AlO6Y3 [Cmc21], hydrogen interstitial; r2SCAN, against HSE06's band edges; donor transition level below the conduction band minimum: 2.63 eV; acceptor level above the VBM: 3.45 eV; deepest defect transition level, from the nearer of the VBM and CBM: 2.63 eV; defect formation energy of the +1 hydrogen interstitial at the valence band edge with respect to gaseous H2: -1.63 eV